formula	symmetry	system	functional	remark	result
Zr3Ag	Pm-3m	-1.5% biaxial strain in the (001) plane	EAM (force field)	-	lowest ω_opt(Γ) (< 0 if imaginary) 116.5 cm⁻¹
CoAu₂Ag	#25	+1.5% biaxial strain in the (001) plane, other dimensions held	DFT (PBE)	doubtful	electronic DOS in a window of about ±0.2 eV centered on the Fermi energy 1.105 states/eV per atom; strain energy per atom 8.436 meV atom⁻¹
γ-TeO2	P212121	-	DFT (PBE)	-	orientationally averaged effective hole mass (harmonic average) 3.506 m0
NbW₄	#12	-	MS2	-	electronic DOS in a window of about ±0.2 eV centered on the Fermi energy 0.389 states/eV per atom